Calculated properties

* LaY$_{3}$S$_{6}$ [R$\bar{3}$, no. 148]: Boltzmann equation in r2SCAN+rVV10 fraction of the phonon thermal conductivity carried by interband tunneling at room temperature (r2SCAN BTE) 13.14 %, κ$_{L}$ anisotropy (max/min) at room temperature from the r²SCAN phonon BTE 1.16, 300 K lattice thermal conductivity (LTC) in the lowest-κ direction from r2SCAN Boltzmann transport calculations 2.09 W m-1 K-1, average phonon linewidth-to-frequency ratio at room temperature from the Boltzmann transport equation with r2SCAN 2.06 %, isotropically averaged lattice contribution to the thermal conductivity at room temperature (vdW-corrected r2SCAN) 2.2 W m-1 K-1
* M-LiTa$_{3}$O$_{8}$: Boltzmann equation in r2SCAN fraction of the phonon thermal conductivity carried by interband tunneling at room temperature (r2SCAN BTE) 15.20 %, r2SCAN anisotropy ratio (max/min) of the lattice thermal conductivity κ$_{L}$ at room temperature 1.41, κ$_{lat}$ along the lowest-conductivity axis (T = 300 K, r²SCAN) 2.91 W m-1 K-1, mean fractional phonon linewidth ⟨Γ/ω⟩ at room temperature from r²SCAN 3.4 %, mean κ$_{lat}$ at room temperature obtained by solving the phonon Boltzmann equation with r2SCAN force constants 3.31 W m-1 K-1